Formula	Space group	System	Method	Remark	Result
2H-WSe2	P63/mmc	Si on Se's site	r2SCAN+rVV10 with HSE06 band edges	a charge may not be stable	ε(−1/−2) − Ev 1.31 eV; Ec − ε(−1/−2) 0.19 eV
amorphous HfO2 with 6.7 OH per nm²	-	reaction AsH3 → AsH2* + H* (with the H going to the surface's O), 1.19 nm² cell, gas at 10 Pa	transition-state theory on ωB97M-V//r2SCAN+rVV10	r2SCAN+rVV10 missed its lab check on sticking probabilities; one patch of a glass that a learned potential made; other bonds change too	Ea(from adsorbed state, 250 °C) in the Arrhenius rate law 0.93 eV; log10 k_fwd (k_fwd in s⁻¹, adsorbed reactant) at 250 °C 2.8; log10 of the back-reaction rate constant in s⁻¹ at 250 °C 11.5; log10(r_fwd / s⁻¹) per site at 250 °C, reverse reaction neglected -3.0
Si0.5Ge0.5(100)-(2×1) with H-capped dimers (one H per dimer atom) and adsorbed NbCl5	-	coverage 0.82 per nm², intact	rev-vdW-DF2//r2SCAN+rVV10	not checked against measurements; one random arrangement of the alloy	adsorption energy, negative when adsorption is favourable -0.74 eV
gas-phase dissociative electron attachment e⁻ + CH2FCH=CH2 → allyl + F⁻	-	parent molecule: 3-fluoropropene, allyl: allyl radical	ωB97M-V//ωB97X-D3(BJ)	not checked against measurements	Eth (thermochemical, 0 K) 0.83 eV
pair of neutral Y and Os atoms in vacuum	-	lowest electronic state found, head-on collision, by centre-of-mass energy	scalar-relativistic PBE0	not checked against measurements	apsis of the collision at 300 eV 0.941 angstrom; apsis of the collision at 1000 eV 0.706 angstrom; apsis of the collision at 3000 eV 0.519 angstrom
Zn(C2H5)2* → Zn(C2H5)* + C2H5* on Mo(110)	-	-	harmonic transition-state theory on optB88-vdW//rev-vdW-DF2	the same calculation in rev-vdW-DF2 missed its lab check on barriers; the saddle has no imaginary mode on a rigid slab; it probably has a faster way to split	log10(kf/s⁻¹) at 200 °C 12.6; log10(kf/s⁻¹) at 300 °C 12.6; log10(kf/s⁻¹) at 400 °C 12.6; log10 of the site-normalized backward rate constant in s⁻¹ at unit coverages, 300 °C 6.2; log10 of the fraction of gas-phase collisions with the surface that lead to reaction at 300 °C 0.0
intermediate in the aqueous cleavage of the Si-Cl bond of Si(OH)3-Cl by acid hydrolysis with H3O⁺	-	3 further explicit waters, etchant at 1 mol/L, associative path; at this point: adduct	ωB97M-V/SMD//B3LYP-D4	-	Si-Cl Wiberg bond order (bond to the leaving group) 0.58; q_IAO(central Si) 1.79 e; IAO partial charge of the leaving chlorine atom -0.55 e
iridium thermal ALD on Ir(111), precursor IrH(PF3)4, second reactant O2, third reactant H2	-	doses: 10 Pa for 2 s then 100 Pa for 10 s then 100 Pa for 10 s, with 5 s purges	a mean-field microkinetic model on r2SCAN+rVV10//rev-vdW-DF2 (worse than guessing on published processes)	this model missed its lab check; self-limited growth	net Ir loading per cycle at T = 100 °C 1.5 atoms/nm²
H2Se adsorbed on Ru(0001), with a quarter layer of O in hcp hollows (2×2)	-	coverage 0.99 per nm², intact	rev-vdW-DF2	not checked against measurements; at best metastable, as a reacted form is lower in r2SCAN+rVV10	adsorption energy, negative when adsorption is favourable -1.32 eV
the gas-phase dissociation In(EtCp)Me2⁻ (rearranged) → InMe2 + EtCp⁻	-	-	ωB97M-V//ωB97X-D3(BJ)	not checked against measurements	energy of dissociation at 0 K 1.39 eV
gas-phase dissociative electron attachment e⁻ + AlCl3(NHMe2) → AlCl3⁻ + HNMe2	-	-	CCSD(T)//ωB97X-D3(BJ)	not checked against measurements	Eth (thermochemical, 0 K) 0.56 eV
2H-MoTe2	P63/mmc	interstitial C	r2SCAN+rVV10 with HSE06 band edges	a lower state may be missing	highest stable charge q 2 e; lowest value of q among the stable charge states 0.00 e
an isolated pair of neutral B and W atoms	-	lowest electronic state found, classical scattering by the repulsive part of the potential, by centre-of-mass energy	scalar-relativistic ωB97M-V	not checked against measurements	diffusion cross-section Q⁽¹⁾ at E = 100 eV 2.50 Å²; diffusion cross-section Q⁽¹⁾ at E = 300 eV 1.47 Å²; diffusion cross-section Q⁽¹⁾ at E = 1000 eV 0.710 Å²; diffusion cross-section Q⁽¹⁾ at E = 3000 eV 0.324 Å²
diamond cubic silicon	-	Sb–vacancy pair (E center) (V_Si–Sb_Si), net spin 1 μB at charge 0 and 0 μB at charge -1, in a metastable form at charge 0	HISS	the spin is unsure; may be a broken-symmetry spin state; it has rearranged away from the named sites; a lower electronic state was found; such values missed their lab check	ΔE_rel at q = 0, initial geometry q = -1 0.50 eV; ΔE_rel at q = -1, initial geometry q = 0 0.57 eV
loss of H⁺ from the neutral complex [Cu(C6H6O7)(H2O)3] to give [Cu(C6H5O7)(H2O)3]⁻ in water	-	ligand, in any protonation state: citrate	r2SCAN-D4/SMD//B3LYP-D4 with no outer waters and a literature proton hydration energy	the same calculation in ωB97M-V/SMD missed its lab check; the method's mean absolute error on like measurements is 4.0 log units	−log₁₀ Ka (T = 25 °C) 4.6
electron-impact fragmentation of Ru(CO)3(NH3) gas into the anion Ru(CO)3⁻ and the cation NH3⁺	-	-	B2GP-PLYP-D3(BJ)//ωB97X-D3(BJ)	not checked against measurements	Eth (thermochemical, 0 K) 9.63 eV
Al5 Mo1	R-3c	(10-11) top surface, current in that plane and perpendicular to [-12-10], single crystal with fully diffuse surfaces	r2SCAN + a Boltzmann size-effect model	not checked against measurements; its bulk resistivity comes from a calculation that missed its lab check	resistivity of a 5 nm wide square wire at 295 K 62.4 micro-ohm cm; resistivity of a 10 nm wide square wire at 295 K 40.9 micro-ohm cm; resistivity of a 20 nm wide square wire at 295 K 29.7 micro-ohm cm
amorphous SiOₓ (x = 1.5) containing one interstitial Na atom	-	charge +1, mean over cells	RPA on r2SCAN's orbitals	not checked against measurements; the glass is a bond-switching model; from 1 of 2 cells	correction to the r2SCAN barrier for migrating 10 Å from the lowest-energy site -0.03 eV
gaseous NbCl5(OH2)⁺	-	doublet, cation of: aquapentachloroniobium	ωB97X-D3(BJ)	-	shortest central atom–ligand distance d(Nb–Cl) 2.196 angstrom; longest centre–ligand distance r_max(Nb–Cl) 2.450 angstrom; distance between the niobium and oxygen atoms 2.288 angstrom; Cl-Nb-Cl bond angle (min.) 63 degrees; largest angle subtended at Nb by two Cl atoms 154 degrees; smallest Cl–Nb–O valence angle 78 degrees
ClF3 adsorbed on bare α-Al2O3(0001)	-	coverage 0.73 per nm², intact	ωB97M-V//r2SCAN+rVV10	not checked against measurements; at best metastable, as a reacted form is lower in r2SCAN+rVV10	adsorption energy, negative when adsorption is favourable -1.21 eV
bare NiAl(110)	-	N atom (bonded to O and Co, and to Ni and Al of the surface) of intact adsorbed Co(CO)3(NO), coverage 1.08 per nm²	RPBE ΔSCF on r2SCAN+rVV10 geometries	not checked against measurements	N 1s BE shift (adsorbate-free surface WF added, ref. N bound to O and Co in Co(CO)3(NO) gas) -5.36 eV
silver	Fm-3m	exchange of a solute Ir atom with a neighboring Ag vacancy, 2.9 Å jump with fractional vector 0, 0.5, 0.5	LAK + a wind-force scattering model	the same calculation in r2SCAN missed its lab check	electron-wind parameter K = ρZ_wind for I ∥ jump vector, counted negative when the wind drives the atom along the electron flow -547 micro-ohm cm
gas-phase DEA reaction CHF2CHF2 + e⁻ → CHF2CHF + F⁻	-	parent molecule: 1,1,2,2-tetrafluoroethane	ωB97M-V//ωB97X-D3(BJ)	not checked against measurements	Eth (thermochemical, 0 K) 1.76 eV
gaseous Zr(NMe2)(OH)2	-	name: (dimethylamido)dihydroxozirconium	binary-encounter-Bethe (BEB) theory on Hartree-Fock orbitals with an ωB97M-V threshold	not checked against measurements; Hartree-Fock's electronic state may differ from DFT's	total ionization cross section at an incident electron energy of 50 eV 15.0 Å²; total ionization cross section at an incident electron energy of 70 eV 16.1 Å²; total ionization cross section at an incident electron energy of 100 eV 15.9 Å²; total ionization cross section at an incident electron energy of 200 eV 12.9 Å²; total ionization cross section at an incident electron energy of 500 eV 7.71 Å²; total ionization cross section at an incident electron energy of 1000 eV 4.71 Å²